First-principles data

alpha-Al<sub>2</sub>O<sub>3</sub>, iron dopant on an aluminum site, neutral defect with 5 unpaired electrons, concentration 1 × 10²⁰ cm⁻³, directionally averaged by PBEsol (partly with r²SCAN force constants) + T-matrix and Boltzmann transport (remark: the same calculation in r2SCAN missed its lab check; leaves out scattering by the defect's spin or reorientation) => κ<sub>L</sub> at 200 K 55.5 W m⁻¹ K⁻¹, κ<sub>L</sub> at 400 K 22.7 W m⁻¹ K⁻¹, κ<sub>L</sub> at 600 K 14.9 W m⁻¹ K⁻¹
4H-SiC (space group P6<sub>3</sub>mc, #186), oxygen dopant on a carbon site, 4H structure, neutral off-center O_C(h) at 1 × 10²⁰ cm⁻³, direction-averaged by PBEsol (partly with r²SCAN force constants) + T-matrix and Boltzmann transport (remark: the same calculation in r2SCAN missed its lab check; from a small supercell, whose images affect the defect strongly) => κ<sub>L</sub> at 200 K 250 W m⁻¹ K⁻¹, κ<sub>L</sub> at 400 K 119 W m⁻¹ K⁻¹, κ<sub>L</sub> at 600 K 82.9 W m⁻¹ K⁻¹
Si-I, titanium interstitial, defect conc. 1E20/cm3, q = +1, 3 unpaired e⁻, excl. free-carrier scattering by HSE06 (partly with r²SCAN force constants) + T-matrix and Boltzmann transport (remark: the same calculation in r2SCAN missed its lab check on dopants that give free carriers; leaves out scattering by the defect's spin or reorientation) => κ<sub>L</sub> at 200 K 157 W m⁻¹ K⁻¹, κ<sub>L</sub> at 400 K 78.3 W m⁻¹ K⁻¹, κ<sub>L</sub> at 600 K 53.7 W m⁻¹ K⁻¹
cubic BN, magnesium dopant on a boron site, 1E20 defects/cc, defect charge -1, free-carrier scattering off by PBEsol (partly with r²SCAN force constants) + T-matrix and Boltzmann transport (remark: the same calculation in r2SCAN missed its lab check on dopants that give free carriers; the defect's scattering is probably a little low) => κ<sub>L</sub> at 200 K 737 W m⁻¹ K⁻¹, κ<sub>L</sub> at 400 K 327 W m⁻¹ K⁻¹, κ<sub>L</sub> at 600 K 266 W m⁻¹ K⁻¹
zinc blende BP, molybdenum dopant on a boron site, 1E20 defects/cc, defect charge -1, free-carrier scattering off by r²SCAN + T-matrix and Boltzmann transport (remark: this method missed its lab check on dopants that give free carriers) => κ<sub>L</sub> at 200 K 202 W m⁻¹ K⁻¹, κ<sub>L</sub> at 400 K 107 W m⁻¹ K⁻¹, κ<sub>L</sub> at 600 K 78.4 W m⁻¹ K⁻¹
B4 ZnO, bismuth dopant on a zinc site, q = +1, defect density 1×10²⁰ cm⁻³, without phonon-carrier scattering, orientational average by PBEsol (partly with r²SCAN force constants) + T-matrix and Boltzmann transport (remark: the same calculation in r2SCAN missed its lab check on dopants that give free carriers; the defect's scattering is probably a little low) => κ<sub>L</sub> at 200 K 31.0 W m⁻¹ K⁻¹, κ<sub>L</sub> at 400 K 18.2 W m⁻¹ K⁻¹, κ<sub>L</sub> at 600 K 12.5 W m⁻¹ K⁻¹
B1 MgO, phosphorus interstitial, 1E20 defects/cc, defect charge +3, free-carrier scattering off by HSE06 (partly with r²SCAN force constants) + T-matrix and Boltzmann transport (remark: the same calculation in r2SCAN missed its lab check on dopants that give free carriers; the defect's scattering is probably a little low) => κ<sub>L</sub> at 200 K 41.4 W m⁻¹ K⁻¹, κ<sub>L</sub> at 400 K 24.9 W m⁻¹ K⁻¹, κ<sub>L</sub> at 600 K 17.8 W m⁻¹ K⁻¹
C (space group Fd-3m), interstitial Fe, charge -1, 1 unpaired electron, no free-carrier scattering, 1e20 defects/cm³ by HSE06 (partly with r²SCAN force constants) + T-matrix and Boltzmann transport (remark: the same calculation in r2SCAN missed its lab check on dopants that give free carriers; leaves out scattering by the defect's spin or reorientation; rough, as its spin state depends on the k-points) => κ<sub>L</sub> at 200 K 420 W m⁻¹ K⁻¹, κ<sub>L</sub> at 400 K 294 W m⁻¹ K⁻¹, κ<sub>L</sub> at 600 K 290 W m⁻¹ K⁻¹
rutile SnO<sub>2</sub> (space group P4<sub>2</sub>/mnm, #136), zirconium dopant on a tin site, charge state 0, defect concentration 1×10²⁰ cm⁻³, orientational average by PBEsol (partly with r²SCAN force constants) + T-matrix and Boltzmann transport (remark: the same calculation in r2SCAN missed its lab check) => κ<sub>L</sub> at 200 K 57.7 W m⁻¹ K⁻¹, κ<sub>L</sub> at 400 K 25.5 W m⁻¹ K⁻¹, κ<sub>L</sub> at 600 K 16.2 W m⁻¹ K⁻¹
wurtzite AlN (space group P63mc), Pt on Al's site, charge -3, Pt relaxed off the site, no free-carrier scattering, 1e20 defects/cm³, averaged over directions by PBEsol (partly with r²SCAN force constants) + T-matrix and Boltzmann transport (remark: the same calculation in r2SCAN missed its lab check on dopants that give free carriers; the defect's scattering is probably a little low) => κ<sub>L</sub> at 200 K 80.3 W m⁻¹ K⁻¹, κ<sub>L</sub> at 400 K 61.2 W m⁻¹ K⁻¹, κ<sub>L</sub> at 600 K 49.1 W m⁻¹ K⁻¹
β-Si<sub>3</sub>N<sub>4</sub>, magnesium dopant on a silicon site, q = -2, defect density 1×10²⁰ cm⁻³, without phonon-carrier scattering, orientational average by r²SCAN + T-matrix and Boltzmann transport (remark: this method missed its lab check on dopants that give free carriers; the defect's scattering is probably a little low; this method makes the pure crystal's conductivity far too high) => κ<sub>L</sub> at 200 K 161 W m⁻¹ K⁻¹, κ<sub>L</sub> at 400 K 81.9 W m⁻¹ K⁻¹, κ<sub>L</sub> at 600 K 56.5 W m⁻¹ K⁻¹
beta-Ga<sub>2</sub>O<sub>3</sub>, platinum dopant on a gallium site, Ga_oct site, charge state +1, n<sub>def</sub> = 1 × 10²⁰ cm⁻³, scattering by free carriers not included, isotropic average by PBEsol (partly with r²SCAN force constants) + T-matrix and Boltzmann transport (remark: the same calculation in r2SCAN missed its lab check on dopants that give free carriers; the defect's scattering is probably a little low) => κ<sub>L</sub> at 200 K 23.7 W m⁻¹ K⁻¹, κ<sub>L</sub> at 400 K 11.2 W m⁻¹ K⁻¹, κ<sub>L</sub> at 600 K 7.44 W m⁻¹ K⁻¹